Calculated properties

[r2SCAN+rVV10 on rescaled r2SCAN geometries] tungsten carbide (WC) [P-6m2], He at a vacancy trap on the W sublattice (remark: not checked against measurements): common logarithm of the vacancy content per matrix atom that puts half of the He in He–vacancy complexes at 100 °C = -53.4, common logarithm of the vacancy content per matrix atom that puts half of the He in He–vacancy complexes at 400 °C = -29.7, common logarithm of the vacancy content per matrix atom that puts half of the He in He–vacancy complexes at 800 °C = -18.8
[r2SCAN+rVV10] layered hexagonal (held flat) Al0.67Sc0.33N with Ca on 8.33% of the cation sites and Si on 8.33% of the cation sites, stress-free, one quasi-random Al24Sc16Si4Ca4N48 cell (remark: not checked against measurements): lattice parameter a = 3.503 Å, c = 4.296 Å
[rev-vdW-DF2//r2SCAN+rVV10] fluorinated anatase TiO2(101), with 5.2 terminal F and 5.2 bridging F per nm², after adsorbing 3.4 HF per nm², removal of one surface atom as H2O(g), 1.16 nm² slab cell (remark: not checked against measurements; a rebuilt layer, which a real surface needn't reach; an upper bound): removal energy at the easiest site found, with any ligands taken from the surface = 1.06 eV
[r2SCAN ΔSCF on r2SCAN+rVV10 geometries] ruthenium (0001) bearing a complete H adlayer in the fcc positions, Si atom (bonded to 3 O and C) of intact adsorbed (3-aminopropyl)triethoxysilane, 0.63 nm⁻² coverage (remark: its lab check passed, but had no case like this; at best metastable, as a reacted form is lower; the hole is probably overscreened in this small cell): Si 2p3/2 core-level binding energy relative to EF (calibrated against one experimental peak) = 101.91 eV
[r2SCAN with HSE06 band edges] CuAu-ordered GaAlAs2 [P-4m2], Co on Ga's site, an ordered alloy, in the growth that favours it most, with chemical potentials relative to the elements of -0.17 eV for Co and -0.56 eV for Ga (remark: not checked against measurements): formation energy at the VBM for charge state 0 = 1.70 eV, formation energy at the VBM for charge state -1 = 1.92 eV, formation energy at the VBM for charge state -2 = 3.89 eV, defect formation energy E^f for a mid-gap Fermi level = 1.00 eV
[r2SCAN] Si [P63/mmc], (0001) surface, hexagonal-diamond structure, 19.0 Å slab, relaxed in the 1×1 cell, cut between atomic planes 2.37 Å apart (remark: may depend on the slab's thickness; may be a surface state): energy to raise an electron from the highest filled state to the vacuum level = 4.57 eV
[r2SCAN] C interstitial near the SiO2/4H-SiC(11-20) interface, 0.7 Å into the amorphous SiO2 from interface 2, bonded to 1 C + 1 O at charge +2, bonded to 1 O + 2 Si at charge -2, Fermi level at the VBM of 4H-SiC, against graphite (remark: one site in one model; not checked against measurements): E^f (q = +2) = 0.16 eV
[PBEsol] nickel (Ni) [Fm-3m], [010]-oriented step edge on the (100) face, Ni atom coordinated by 11 atoms within 2.94 Å, non-reconstructed (401) vicinal with single-height steps separating terraces of width 6.9 Å: outward displacement from the bulk position normal to the vicinal surface = 0.04 Å, mean bond-length relaxation (d − d_bulk)/d_bulk = -0.5 %, centroid of the occupied d-projected DOS with respect to EF = -2.04 eV, site-resolved magnetic moment = 0.65 μB
[harmonic transition-state theory on optB88-vdW//rev-vdW-DF2] elementary step AlH3(N(CH3)3)(ads) → AlH3(ads) + N(CH3)3(ads) on Mo(110) bearing an O precoverage of 10.7 nm⁻², slab cell with a surface area of 1.12 nm² (remark: the same calculation in rev-vdW-DF2 missed its lab check on clean surfaces' barriers; the layer has a lower arrangement that the search missed; the layer rearranges into a higher form than its reference, and a lower one may exist; only an estimate, as no saddle converged; may be too fast, as any rise to the separated fragments isn't counted; further bonds break past the saddle): log10(reaction probability per collision from the gas) at 300 °C, site blocking by the layer ignored = 0.0
[r2SCAN with semicore states] amorphous In-Zn oxide (In:Zn = 2:1), O atom (bonded to 3 In and 1 Zn at 2.07 to 2.37 Å), defect-free, quenched sample 8 (remark: such values missed their lab check; a learned potential made the glass): ¹⁷O C_Q = -2.63 MHz
[HSE06] an N dangling bond (backed by two Si) with added F near the interface of Si3N4 on the polar faces of GaN, 1.8 Å into the amorphous Si3N4 from interface 2, the N face, (000-1), of GaN against Si3N4 (remark: one site in one model; the passivant doesn't stay bonded at the defect; the defect moves or rebonds away from this site): net magnetic moment (spin only) in charge state -1 = 1 μB, length of the shortest bond formed by the F atom, with Si, charge state -1 = 1.601 Å, IAO atomic charge of F for the defect in charge state -1 = -0.53 e, Hirshfeld spin moment of the N atom carrying the most spin, charge state -1 = 0.69 μB
[transition-state theory on RPBE with PBEsol's prefactor] a single Pt adatom at a close-packed step of Ta(110) (remark: the same calculation in r2SCAN+rVV10 missed its lab check on barriers): adatom jump rate per path on the terrace at 25 °C = 26 s⁻¹, adatom jump rate per path on the terrace at 100 °C = 3500 s⁻¹, adatom jump rate per path on the terrace at 250 °C = 970000 s⁻¹, adatom jump rate per path on the terrace at 400 °C = 2.2e+07 s⁻¹
[r2SCAN] a-InGaZnO4 (cooling rate 270 K/ps), O atom (bonded to 2 In and 1 Ga; to 3 In and 1 Ga without the defect; 2.87 Å from the defect) at an O vacancy with one H 4.6 Å away (charge +1; as H on metal; the missing O was bonded to 1 In and 3 Zn; the metals nearest to the vacant site are Zn at 1.9 Å, Zn at 2.3 Å, In at 2.6 Å, Zn at 2.9 Å and Ga at 3.2 Å) (remark: such values missed their lab check; a learned potential made the glass; includes a lasting rearrangement of the glass): ¹⁷O C_Q = 5.49 MHz, asymmetry parameter of the nuclear quadrupole interaction = 0.49
[PBE0-D3(BJ)//ωB97X-D3(BJ)] the gas-phase protolysis Al(N(CH3)2)3 + HBr → Al(N(CH3)2)2Br + HN(CH3)2: enthalpy of reaction at 298 K = -84.5 kJ/mol
[HSE06 on r2SCAN geometries] amorphous Ga-Zn oxide (Ga:Zn = 5:1), O atom (of a hydroxyl; neighbours Ga at 1.97 Å (which has 4 O), Ga at 2.22 Å (5 O), Zn at 2.22 Å (5 O); H at 0.972 Å; 0.97 Å from the defect) at interstitial H (charge -1; as a hydroxyl; nearest metals Ga at 2.2 Å, Zn at 2.5 Å, Ga at 2.5 Å, Ga at 2.7 Å and Ga at 3.1 Å) (remark: such values missed their lab check; a learned potential made the glass; metals trap two of the electrons; includes a lasting rearrangement of the glass; the sign means little, as η is near 1): ¹⁷O C_Q = 4.94 MHz, asymmetry parameter of the nuclear quadrupole interaction = 0.99
[PBEsol on r2SCAN geometries] TiAlN2 [I4_1/amd], Sb_i diffusion, ordered phase of the alloy (remark: not checked against measurements): migration energy along [100] = 2.61 eV, activation energy for migration within the (001) plane = 2.68 eV, barrier to long-range 3D migration = 2.98 eV, highest saddle-point energy along the Sb diffusion path relative to bulk Sb = 16.50 eV, energy of the true interstitial relative to the lowest-energy configuration, in which it occupies a host site = 1.61 eV, interstitial migration energy Em along a path that never takes a substitutional site = 1.01 eV
[DD-PBE0 on HSE06 geometries] boron nitride (BN) [F-43m], Be_B–Be_B center, charge -1, spin 1/2, about C2v symmetry, nucleus: N with 2 B at 1.49 Å and 2 Be at 1.69 to 1.70 Å, with the most spin: isotropic ¹⁴N hfcc = 13.2 MHz, axial part b of the ¹⁴N hyperfine interaction (A∥ = a_iso + 2b) = 23.3 MHz, ¹⁴N quadrupole coupling constant e²qQ/h = 2.63 MHz, Voronoi spin population of the atom = 0.408 electrons
[HSE06 (partly with r2SCAN force constants) + T-matrix and Boltzmann transport] aluminum nitride (AlN), point defect As_Al, q = -1, S = 1/2, no electron-phonon scattering, orientational average (remark: the same calculation in r2SCAN missed its lab check on dopants that give free carriers; the defect's scattering is probably a little low; leaves out scattering by the defect's spin or reorientation; rough, as it's largely extrapolated to long waves; from a small supercell, whose images affect the defect strongly): κph (T = 300 K, n_def = 1 × 10²¹ cm⁻³) = 32.4 W m⁻¹ K⁻¹
[r2SCAN+rVV10] perovskite BaTiO3 with 1 In_Ti and 1 Nb_Ti substitutions in 8 formula units, lowest in energy of the arrangements tried, relaxed to σij = 0, Cm space group (remark: not checked against measurements): average In–ligand bond length = 2.140 Å, shortest bond distance involving indium = 2.134 Å, effective number of neighbours coordinating indium = 6, max. In displacement from ideal site = 0.05 Å, max. O displacement from ideal site = 0.14 Å
[r2SCAN] heavily arsenic-doped ZnO (P63mc, 2.78% of the zinc replaced, 1.2×10²¹ dopant atoms/cm³), neutral dopant array, unrelaxed cell (undoped r2SCAN lattice), site symmetry m, SOC off (remark: not checked against measurements; another form is close in energy, and other methods may prefer it): εF − εc = 0.978 eV
[r2SCAN+rVV10] H-covered 4H-SiC(0001) with one adatom bound to each topmost Si, etch step (*C)3SiH + H2O2(g) → (*C)2SiH(OH) + *C(OH) (H2O2 breaking the Si-C back bond), A_cell = 0.98 nm² (remark: a structure isn't fully relaxed; on the hexagonally stacked one of this polytype's two terraces; other bonds change too; the saddle covers only part of the step; the saddle may be that of another motion): zero-point correction to the activation barrier (from an intermediate) = 0.02 eV, zero-point vibrational energy (ZPVE) contribution to the transition state energy relative to isolated reactants = -0.03 eV
[RPBE//rev-vdW-DF2] the reaction AlCl2F* → AlCl2* + F* on Al-terminated NiAl(100): barrier height from the adsorbed reactant to the transition state = 0.41 eV, apparent activation energy relative to the gas-phase reactant = -1.57 eV
[PBEsol ΔSCF on HSE06 geometries] Si(001)–SiO2 interface, O atom (bonded to 2 Si at 1.59 to 1.63 Å with an angle of 143°; 3.9 Å from the defect's centre; 0.2 Å into the Si from the interface) at C on Si's site with added H (charge -1; 3.8 Å into the Si from the interface) in a stack (remark: atoms' shifts narrowly missed their lab check; one small model of the interface; includes this model's interface dipole): O 1s binding energy shift relative to the average inside the defect-free amorphous SiO2 = -1.56 eV, initial-state part of ΔEB(O 1s) w.r.t. the mean EB of interior sites in amorphous SiO2 with the defect absent = -0.65 eV, O 1s final-state shift, referenced to the mean peak position in the interior of the pristine amorphous SiO2 = -0.91 eV
[HSE06] alpha-alumina [R-3c], Ga_Al–La_Al center, charge +1, spin 1/2, about C1 symmetry, nucleus: O with 3 Al at 1.87 to 2.00 Å and 1 O at 2.13 Å, with the most spin: smallest-magnitude principal value of the ¹⁷O hyperfine tensor = 40.1 MHz, ¹⁷O HFC principal value Aii (second largest in magnitude) = 40.3 MHz, ¹⁷O principal hyperfine coupling constant (largest in magnitude) = -245 MHz, core-polarisation term of the isotropic ¹⁷O HFCC = 80.3 MHz